formula	symmetry	case	functional	remark	result
perovskite phase of LaLuO3	-	epitaxial (110) film, 0% in-plane biaxial strain, P-1 symmetry	r2SCAN+rVV10	not checked against measurements	mean bond distance around La 2.483 angstrom; length of the shortest bond to any lanthanum atom 2.370 angstrom; effective number of neighbours coordinating lanthanum 5.7; largest La displacement magnitude u_max from ideal positions 0.28 angstrom; mean bond distance around Lu 2.187 angstrom; length of the shortest bond to any lutetium atom 2.175 angstrom
O vacancy with added F near the interface of amorphous Al2O3 on SnO(001)	-	within non-crystalline Al2O3, 1.1 Å from interface no. 1	r2SCAN+rVV10	one site in one model; not checked against measurements	F dissociation energy to an interstitial site 5.2 Å into a-Al2O3, EF at the SnO VBM (positive if bound) 3.00 eV; F binding energy, EF at the center of the SnO band gap, reference interstitial F 5.2 Å into amorphous Al2O3, positive when bound 3.00 eV; Eb (>0 bound) vs. interstitial F at 5.2 Å in a-Al2O3, EF = E_CBM(SnO) 3.00 eV
monoclinic Al7BN8	No. 8	Nb_{B}, atomically ordered alloy	DD-RSH-CAM	-	emission linewidth at 300 K for electron capture by the +2 charge state 0.71 eV
the gas-phase ligand exchange SnCl2 + Si(CH3)3(N(CH3)2) → Sn(N(CH3)2)Cl + SiCl(CH3)3	-	-	transition-state theory with Eckart tunneling on r2SCAN-D4//ωB97X-D3(BJ)	not checked against measurements	common logarithm of the high-pressure limiting rate coefficient in cm³ molecule⁻¹ s⁻¹ at 100 °C -24.3; common logarithm of the high-pressure limiting rate coefficient in cm³ molecule⁻¹ s⁻¹ at 200 °C -22.7; common logarithm of the high-pressure limiting rate coefficient in cm³ molecule⁻¹ s⁻¹ at 300 °C -21.6; common logarithm of the high-pressure limiting rate coefficient in cm³ molecule⁻¹ s⁻¹ at 400 °C -20.8
amorphous SiO2 with 4.1 OH per nm²	-	reaction O-SiMe2Cl* + H2O → O-SiMe2(OH)* + HCl (co-reactant's ligand exchange; following O-H* + SiMe2Cl2 → O-SiMe2Cl* + HCl; the grafted Si is bonded to one O of the surface), 1.45 nm² cell	transition-state theory on HSE06-D3(BJ)//r2SCAN+rVV10 with a ωB97M-V cluster correction	r2SCAN+rVV10 missed its lab check on barriers; one patch of a glass that a learned potential made	common logarithm of the rate coefficient in s⁻¹ for reaction from the adsorbed state at T = 300 °C 1.0; common logarithm of the rate coefficient in s⁻¹ for reaction from the adsorbed state at T = 400 °C 2.2
vitreous ZrSiO4	-	reaction Si-O + NH3 → Si-NH2 + H-O of one molecule with one Si-O bond, for a representative 1.68 Å bond between the Si under attack (bound to 4 O) and the leaving-group O (bound to 2 Si and 1 Zr, at 87° and 123° to the bond)	rev-vdW-DF2 on r2SCAN+rVV10 geometries	not checked against measurements; a learned potential made the glass; other bonds change too; the search is unsure in glasses with a metal	relative energy ΔE of the reactant complex (free gas + empty glass = 0) -0.14 eV
interstitial Ta in organosilicate glass (SiCOH) with CH2 making up a quarter of the inter-silicon bridges	-	charge state q = 0, arithmetic mean over cells	HSE06 on r2SCAN geometries	not checked against measurements; the glass is a bond-switching model; a lower path may be missing	energy barrier to migrate 10 Å from the most stable site 3.51 eV
hexagonal HfB2	No. 191	H hopping between interstitial positions	RPBE on rescaled r2SCAN geometries	not checked against measurements	energy barrier to diffusion parallel to the (001) plane uncorrected for zero-point vibrations 0.53 eV; ZPE-corrected (001) in-plane migration barrier (ZPE from r2SCAN) 0.49 eV
wurtzite GaN	-	V_{N}-B_{Ga}, spin-polarized, total moment 0 μB at charge state +3 and 1 μB at charge state +2	DFT-r2SCAN	one charge is never the lowest (negative U); such values missed their lab check	Franck–Condon energy EFC in final charge state +3, from the ground-state geometry of initial charge state +2 0.88 eV; Huang–Rhys factor in charge state +3, starting from the geometry of charge state +2 40; ħΩ (charge +3, +3/+2 configuration coordinate) 19 meV; Franck–Condon energy EFC in final charge state +2, from the ground-state geometry of initial charge state +3 0.98 eV; Huang–Rhys factor in charge state +2, starting from the geometry of charge state +3 42; ħΩ (charge +2, +3/+2 configuration coordinate) 21 meV
a single Ag adatom at a close-packed step of V(110)	-	-	transition-state theory on RPBE with PBEsol's prefactor	the same calculation in r2SCAN+rVV10 missed its lab check on barriers	adatom jump rate per path on the terrace at 25 °C 1.5e+09 s⁻¹; adatom jump rate per path on the terrace at 100 °C 5.9e+09 s⁻¹; adatom jump rate per path on the terrace at 250 °C 2.7e+10 s⁻¹
gaseous MoOF	-	name: fluorooxomolybdenum	G0W0@ωB97X-D3(BJ)//ωB97X-D3(BJ)	not checked against measurements	binding energy of the occupied level numbered 1 from the HOMO, degenerate sets counted once 8.6 eV; binding energy of the occupied level numbered 2 from the HOMO, degenerate sets counted once 10.3 eV; binding energy of the occupied level numbered 3 from the HOMO, degenerate sets counted once 12.8 eV; binding energy of the occupied level numbered 4 from the HOMO, degenerate sets counted once 13.3 eV; binding energy of the occupied level numbered 5 from the HOMO, degenerate sets counted once 13.5 eV; binding energy of the occupied level numbered 6 from the HOMO, degenerate sets counted once 15.0 eV
alpha-Al2O3	-	V_{O}-F_{O}, spin-polarized, total moment 0 μB at charge state -1 and 1 μB at charge state -2	DD-r2SCAN	a lower electronic state was found; the same atoms are lower as another defect; such barriers missed their lab check, and real ones can be far lower	height of the crossing point above the initial-state minimum in the configuration coordinate diagram, electron capture at q = -1 0.03 eV; non-radiative electron-capture barrier by Marcus theory, starting from charge state -1 0.03 eV
zinc blende GaP	No. 216	Si_{Ga}-Cd_{Ga}, charge 0, atom: Cd with 4 P at 2.49 to 2.53 Å, part of the defect	HSE06 ΔSCF on r2SCAN geometries	such values missed their lab check, which had only other elements; one k-point can split like atoms by about 0.3 eV	Cd 3d core-level binding energy shift relative to substitutional Cd on the Ga site in charge state -1 0.35 eV
rock-salt PbSe	Fm-3m	Fe on Pb's site	r2SCAN+rVV10 with HSE06 band edges	such peaks were too low in GaN; this method missed its lab check on levels	luminescence band maximum for radiative capture of an electron by the defect with charge +1 0.31 eV
rhombohedral GeTe	No. 160	polar rhombohedral structure, uniaxial tension along [10-11], other stresses relaxed	DFT-PBEsol	not checked against measurements; the functionals may not fail in the same way	critical engineering strain εc at peak tensile stress 30 %
gas-phase reaction Ag(iPr-amd) + H2O → Ag(OH) + HiPr-amd	-	iPr-amd: N,N'-diisopropylacetamidinato	transition-state theory on ωB97M(2)//PBE0-D3(BJ)	not checked against measurements; the saddle lies below the separated products; the reactants first form a complex; the barrier from the reactants' complex may be much higher	log10 of the reaction frequency per molecule (s⁻¹) in 100 Pa of co-reactant at 200 °C 1.8; log10 of the reaction frequency per molecule (s⁻¹) in 100 Pa of co-reactant at 300 °C 2.9
interfacial Mn at coincident Ru(0001)/TiN(001)	-	A = 1.01 nm² per solute, coincidence lattice of 16:11 surface meshes, azimuthal rotation 4.3°, TiN strained by 3.1% and -0.2%	DFT-r2SCAN	not checked against measurements; an idealized interface, with no sites tried inside the TiN	E_seg,FS (solute, bulk Ru substitutional site to TiN fracture surface, negative if bound) 1.82 eV
gaseous SnH3(SH)	-	name: trihydrido(sulfanyl)tin	binary-encounter-Bethe (BEB) theory on G0W0 levels//ωB97X-D3(BJ)	not checked against measurements	⟨σ_ion v⟩ for Maxwellian electrons at kT_e = 2 eV 3.4e-16 m³/s; ⟨σ_ion v⟩ for Maxwellian electrons at kT_e = 3 eV 2.8e-15 m³/s; ⟨σ_ion v⟩ for Maxwellian electrons at kT_e = 5 eV 1.7e-14 m³/s; ⟨σ_ion v⟩ for Maxwellian electrons at kT_e = 10 eV 8.1e-14 m³/s
F-modified m-HfO2(001) with 7.6 nm⁻² bridge-bonded F, after 2:1 F-for-O substitution of 1.9 O nm⁻²	-	removal of one surface atom as HfF4(g), in-plane supercell area: 1.05 nm2	rev-vdW-DF2//r2SCAN+rVV10	not checked against measurements; a rebuilt layer, which a real surface needn't reach; an upper bound; the starting surface has a lower form	ΔE_rem (minimum over sites found, any ligands supplied by the surface) 4.34 eV
ZnTe	F-43m	interstitial H, net spin 0 μB at charge +1 and 1 μB at charge 0	DD-r2SCAN	one charge is never the lowest (negative U)	mass-weighted displacement ΔQ between charge states +1 and 0 4.28 amu^½ Å; largest shift in atomic position between the relaxed +1 and 0 charge states 0.32 angstrom
monoclinic ZrO2	-	H_{i}-Ta_{Zr}, charge +1, spin 1/2, about C1 symmetry, nucleus: Zr with 7 O at 2.05 to 2.26 Å, 3.54 Å from the atom with the most spin	PBEsol on HSE06 geometries	this charge is never the stable one	net unpaired spin inside the atomic Voronoi polyhedron 0.012 electrons
fully OH-passivated Si(111) (one group on each first-layer atom)	-	band of the Si-O stretch of OH bonded to Si (the higher in wavenumber of 2 such; one mode per cell) at the reacting site before the step O-H* + HfCl4 → O-HfCl3* + HCl, slab model with a cell area of 1.2 nm²	DFT-PBEsol	not checked against measurements; an idealized termination; rough, from few k-points	sum of the two in-plane components of the infrared intensity per cell 63 km/mol
4H-SiC	No. 186	Nb_{Si}, lowest-energy configuration for each charge state	DD-r2SCAN	not checked against measurements	lowest principal elastic dipole moment at charge -1 and EF = Ev (positive sign: defect expands the lattice) 10.4 eV; intermediate principal value of the elastic dipole tensor (positive = expansive) for charge state -1, Fermi level at the VBM 16.9 eV; elastic dipole tensor, max. principal value (q = -1, EF at VBM, > 0 for expansion) 16.9 eV
the second transition state in the aqueous oxidation of the Si-Ge bond of Si(OH)F2-GeH3 (a cluster model of SiGe) by HO2⁻	-	3 further explicit waters, etchant at 1 mol/L, multistep oxidation; at this point: Ge-O forms, Si-Ge breaks, O-O breaks and H transfer	ωB97M-V/SMD//B3LYP-D4	-	Wiberg bond order between the central Si and the leaving Ge 0.60; central Si atomic charge (IAO) 1.75 e; q_IAO(leaving Ge) 0.08 e
Cl loss from SiCl4* to form SiCl3* and Cl* on the Si-terminated (111) facet of C54-type TiSi2 already bearing 13.2 F adatoms per nm²	-	periodic surface cell of 1.36 square nanometres	optB88-vdW//rev-vdW-DF2	the same calculation in rev-vdW-DF2 missed its lab check on clean surfaces' barriers; the layer has a lower arrangement that the search missed; the barrier may be too high, as the path starts above the reactants' lowest state; the surface itself rearranges; counts from the reactant's rearranged layer; the top may be too high, as its layer is in a higher form than the reactant's; the search may have missed a lower arrangement of the layer; may include a further rebuilding of the surface; the layer is metastable	ETS relative to the gas-phase reactant 2.36 eV; transition-state energy relative to that on the clean surface, both referenced to the gas phase 2.19 eV
non-crystalline In–Ga–Zn oxide with [In]:[Ga]:[Zn] = 1:3:2	-	Ga atom (bonded to 5 O; 3.84 Å from the defect) at interstitial H (charge +1; as a hydroxyl; nearest metals Zn at 2.3 Å, Ga at 2.3 Å, Zn at 2.8 Å, Ga at 2.9 Å and Ga at 3.0 Å)	HSE06 on r2SCAN geometries	such values missed their lab check; a learned potential made the glass; includes a lasting rearrangement of the glass	NQCC C_Q for Ga-71 14.4 MHz
(001)-oriented polar orthorhombic Hf0.5Zr0.5O2 (space group Pca2_1) between short-circuited (110)-oriented tungsten electrodes	-	8-cation-plane ordered-alloy film, bcc W electrodes strained to the film's in-plane lattice, abrupt monodomain model, P referenced to cubic fluorite, top electrode's interfacial plane replaced by Ti, polarization directed away from the top interface	r2SCAN+rVV10	not checked against measurements	shift in the top-interface electron SBH from the unmodified interface's -0.40 eV
rhombohedral Pb2ZrTiO6	No. 160	Pt_{Ti}	DFT-r2SCAN	-	Bader charge of the Pt atom in charge state 0 1.70 e; Bader charge of the Pt atom in charge state -2 0.88 e
reaction Ta(NH2)Cp2* → TaCp2(NH)* + H* on N-terminated ε-TaN(10-11)	-	-	r2SCAN+rVV10//rev-vdW-DF2	this method puts whole depositions too far uphill	ΔE_rxn (species adsorbed separately) -1.60 eV
HCHO on Ru(0001) with 1.3 dmpd nm⁻² preadsorbed	-	1.59 nm² cell, dmpd: 2,4-dimethylpentadienyl	rev-vdW-DF2	-	q_ads (Bader) -0.67 e; change in work function due to adsorption -0.01 eV; maximum harmonic vibrational wavenumber of the adsorbate 2937 cm-1
vitreous Hf2Si2O5N2	-	reaction Si-O + H2 → Si-H + H-O of one molecule with one Si-O bond, lowest value found among bonds of this type	r2SCAN+rVV10	this method missed its lab check on reaction energies; a learned potential made the glass; the search is unsure in glasses with a metal	ΔEr with respect to the isolated gas molecule and the empty glass host (exothermic if < 0) 0.04 eV
rutile GeO2	-	diffusion of the Sn_{Ge}-V_{Ge} complex, path: the lowest for long-range travel along one line, charge -4	DFT-HSE06	not checked against measurements	migration energy 3.06 eV